{"formula": "WC", "sg": "P-6m2", "case": "free-standing 1.75 nm thick (11-20) film, 12 atomic layers, 300 K, current along [1-100]", "xc": "PBEsol on rescaled r2SCAN geometries", "remark": "not checked against measurements; functionals differ widely on its moments", "ballistic electrical conductance per unit transverse length [G₀/nm]": 6.48, "ballistic conductance per unit cross-sectional area [×10¹⁵ S/m²]": 0.288, "ratio of ballistic conductance per cross-sectional area to that of the bulk": 0.951, "(σ/τ)/(σ/τ)_bulk at equal constant τ": 0.667}
{"formula": "bond scission of adsorbed CHOH that gives COH* and H* on cobalt (0001)", "xc": "r2SCAN+rVV10//rev-vdW-DF2", "remark": "the same calculation in rev-vdW-DF2 missed its lab check; no saddle was found on the path", "E_max(proposed path) − E(adsorbed reactant) [eV]": 0.19}
{"formula": "the reaction Ni(CH2CHCH2)(Cp)* → Ni(CH2CHCH2)* + (Cp)* on Ni(111)", "xc": "rev-vdW-DF2", "remark": "the saddle is mainly another motion than the bond's breaking", "Ni-C bond length in the transition state (breaking bond) [Å]": 1.99, "ν_imag of the transition state (magnitude, slab frozen) [1/cm]": 48, "net Bader charge of the adsorbate at the transition state [e]": -0.23, "ZPE correction to the forward barrier [eV]": -0.10}
{"formula": "hydrogenated amorphous SiC with 42 atomic percent hydrogen (simulated as Si40C44H60)", "case": "reaction Si-Si + H2O → Si-OH + H-Si of one molecule with one Si-Si bond, at a representative 2.31 Å Si–Si bond, attacked Si coordinated by 1 H, 2 C and 1 Si, leaving Si by 2 C and 2 Si at 103°, 113° and 114° to the bond", "xc": "PBE0-D3(BJ) on r2SCAN+rVV10 geometries", "remark": "the same calculation in r2SCAN+rVV10 missed its lab check on reaction energies; the glass is a bond-switching model", "ΔE_rxn (vs. free molecule + empty glass, negative = favourable) [eV]": 0.41}
{"formula": "reaction Ru(Me-amd)2* → Ru(Me-amd)* + Me-amd* on Ru(10-15)", "case": "Me-amd: N,N'-dimethylacetamidinate", "xc": "optB88-vdW//rev-vdW-DF2", "remark": "the same calculation in rev-vdW-DF2 missed its lab check; the barrier may be too low, as DFT didn't follow the whole path; the barrier may be far too high, as the path may not begin at the reactant's lowest pose", "activation barrier relative to the adsorbed reactant [eV]": 0.18}
{"formula": "an isolated pair of neutral As and Ru atoms", "case": "lowest electronic state found, relative to the separate atoms", "xc": "scalar-relativistic MP2", "remark": "not checked against measurements", "V(r = 0.45 Å) [eV]": 3060.6, "V(r = 0.5 Å) [eV]": 2195.1, "V(r = 0.6 Å) [eV]": 1158.9, "V(r = 0.7 Å) [eV]": 665.7, "V(r = 0.8 Å) [eV]": 407.0, "V(r = 0.9 Å) [eV]": 255.9}
{"formula": "one Ne atom on free-standing graphene with a 21.8° tilt boundary of pentagons and heptagons", "xc": "rev-vdW-DF2 on r2SCAN+rVV10 geometries", "remark": "r2SCAN+rVV10 missed its lab check on the few such cases measured; partly strain, at r2SCAN+rVV10's lattice constant", "ΔE_TS for permeation (vs. free gas) [eV]": 12.53, "diffusion barrier through the sheet, starting from the physisorption site [eV]": 12.57}
{"formula": "α-GaN", "case": "tungsten at the gallium position, lowest-energy structure taken separately for each charge", "xc": "DD-r2SCAN", "remark": "not checked against measurements", "lowest principal value of the elastic dipole tensor for q = +1, E_F = E_VBM (positive = expansive) [eV]": 2.6, "intermediate principal value of the force dipole tensor (elastic dipole, positive for dilation of the crystal) in the +1 charge state, E_F at the valence band top [eV]": 9.1, "largest principal elastic dipole component, q = +1, Fermi level referenced to and set at the VBM (positive sign for lattice dilation) [eV]": 9.1}
{"formula": "a-InGaZnO4 at a low density of 5.24 g/cm³", "case": "O atom (bonded to 1 In and 3 Zn; 3.43 Å from the defect) at an O vacancy (charge 0; the missing O was bonded to 2 In and 2 Zn; nearest metals In at 1.5 Å, Zn at 2.3 Å, In at 2.3 Å, Zn at 3.3 Å and Ga at 3.4 Å)", "xc": "HSE06 on r2SCAN geometries", "remark": "such values missed their lab check; a learned potential made the glass", "¹⁷O NMR quadrupolar coupling parameter C_Q [MHz]": 3.74}
{"formula": "zb-GaN:Mg,Nb with Mg on 33.3% and Nb on 16.7% of cation sites", "case": "zero stress, one Ga24Mg16Nb8N48 special quasirandom structure (SQS)", "xc": "PBEsol", "remark": "not checked against measurements", "E − E_wz [meV per formula unit]": 52.4}
{"formula": "amorphous WO3 with 4.1 OH per nm² (a model of tungsten's native oxide)", "case": "reaction O-H* + Ru(C6H6)(chd) → O-Ru(C6H6)(chd·H)* (Ru(C6H6)(chd) = (benzene)(1,3-cyclohexadiene)ruthenium), 1.46 nm² cell, gas at 10 Pa", "xc": "transition-state theory on rev-vdW-DF2//r2SCAN+rVV10", "remark": "this method missed its lab check on sticking probabilities; a lower path may exist; one patch of a glass that a learned potential made; the product can fall back, so it assumes a further step that takes 1 s; the saddle may be that of another motion", "log₁₀ of the net reaction rate per surface site (s⁻¹) at 150 °C, side reactions ignored": -5.7, "log₁₀ of the net reaction rate per surface site (s⁻¹) at 250 °C, side reactions ignored": -7.6, "log₁₀ of the net reaction rate per surface site (s⁻¹) at 350 °C, side reactions ignored": -8.8, "log₁₀ of the net reaction rate per surface site (s⁻¹) at 450 °C, side reactions ignored": -9.7}
{"formula": "α-quartz GeO2", "case": "vacancy on the oxygen sublattice, lowest-energy structure taken separately for each charge", "xc": "r²SCAN", "remark": "not checked against measurements", "lowest principal value of the elastic dipole tensor for q = +2, E_F = E_VBM (positive = expansive) [eV]": -10.7, "intermediate principal value of the force dipole tensor (elastic dipole, positive for dilation of the crystal) in the +2 charge state, E_F at the valence band top [eV]": 0.3, "largest principal elastic dipole component, q = +2, Fermi level referenced to and set at the VBM (positive sign for lattice dilation) [eV]": 3.6}
{"formula": "bare Si(100), with buckled dimers (p(2×2))", "case": "surface Si atom (bonded to 3 Si, and to Si of the adsorbate; 0.3 Å below the adsorbate-free surface's top heavy atom) beside reacted SiH4 (split into SiH3 (on Si) and H (on Si)), coverage 0.85 per nm²", "xc": "HSE06 ΔSCF on r2SCAN+rVV10 geometries", "remark": "its lab check passed, but had no case like this; other products may be lower", "Si 2p3/2 BE (vs. E_vac of the adsorbate-free surface, one-point calibration to experiment) [eV]": 104.53, "XPS chemical shift of Si 2p3/2 from the substrate component [eV]": 0.23}
{"formula": "amorphous phase of In-Ga-Zn-O with 2:1:1 cation stoichiometry", "case": "Ga atom (bonded to 4 O; 3.85 Å from the defect) at an O vacancy (charge 0; the missing O was bonded to 3 In and 1 Zn; nearest metals In at 1.8 Å, In at 2.0 Å, Zn at 2.1 Å, In at 2.6 Å and Ga at 3.3 Å)", "xc": "r²SCAN", "remark": "such values missed their lab check; a learned potential made the glass", "⁷¹Ga quadrupole coupling C_Q (eQV_zz/h) [MHz]": -14.1, "η_Q": 0.64}
{"formula": "Zr at the coincidence interface of Ru(0001) with β-Si3N4(0001)", "case": "1 solute per 1.58 nm², 25:3 surface unit cell match, twist angle 30°, Si3N4 strain 2.6% and 2.6%", "xc": "PBEsol", "remark": "the same calculation in r2SCAN missed its lab check; an idealized interface, with no sites tried inside the Si3N4; includes a transfer of charge that parted faces wouldn't have", "Rice-Wang change in work of separation per solute atom, solute on the Si3N4 fracture surface (negative if embrittling) [eV]": 0.80}
{"formula": "zincblende Ge0.5Si0.5", "case": "selenium at the germanium position, modeled as ordered, charge state q = +2", "xc": "PBEsol", "remark": "from a small supercell, whose images affect the defect strongly", "diagonal element of the isotropic on-site force-constant matrix of Se [eV/Å²]": 6.7}